DFT results

r2SCAN+rVV10 predicts that LaScSe3 (Pnma) has a calculated least direct gap of 0.23 eV.